freestanding (101)-oriented Hf0.5Zr0.5O2 thin film 8 cation layers thick, cut from the ferroelectric orthorhombic Pca2_1 phase, polar axis: c, ordering: alternate Hf and Zr planes, cell area: 37 Å², adsorbed per face: 3 H2O/cell, positive-to-negative face transfer: 1 H⁺/cell / r²SCAN+rVV10 (remark: not checked against measurements) / mean bond length in cation layer 1 (counted from the polarization's positive face): 2.104 Å / mean bond length in cation layer 2 (counted from the polarization's positive face): 2.167 Å / mean bond length in cation layer 3 (counted from the polarization's positive face): 2.139 Å / mean bond length in cation layer 4 (counted from the polarization's positive face): 2.141 Å / mean bond length in cation layer 5 (counted from the polarization's positive face): 2.141 Å / mean bond length in cation layer 6 (counted from the polarization's positive face): 2.140 Å
freestanding HfO2 membrane with (112) faces and 8 cation layers, derived from the tetragonal P42/nmc polymorph, top and bottom surfaces each with 2 H2O added per 36 Å², Miller indices of the 3.6 × 3.6 × 5.2 Å cell / r²SCAN+rVV10 (remark: not checked against measurements; it may have no barrier to the lower form; only metastable) / mean bond length in cation layer 1 (counted from the surface, mean of both faces): 2.144 Å / mean bond length in cation layer 2 (counted from the surface, mean of both faces): 2.104 Å / mean bond length in cation layer 3 (counted from the surface, mean of both faces): 2.160 Å / mean bond length in cation layer 4 (counted from the surface, mean of both faces): 2.133 Å
a free-standing (011) film of 6 cation layers cut from polar orthorhombic (Pca21) ZrO2, polar axis c, 1×2 cell, with 1 × (O²⁻ added on the positive face and O²⁻ taken off on the negative face) per 76 Å² cell / r²SCAN+rVV10 (remark: not checked against measurements) / mean bond length in cation layer 1 (counted from the polarization's positive face): 2.087 Å / mean bond length in cation layer 2 (counted from the polarization's positive face): 2.161 Å / mean bond length in cation layer 3 (counted from the polarization's positive face): 2.154 Å / mean bond length in cation layer 4 (counted from the polarization's positive face): 2.132 Å / mean bond length in cation layer 5 (counted from the polarization's positive face): 2.139 Å / mean bond length in cation layer 6 (counted from the polarization's positive face): 2.075 Å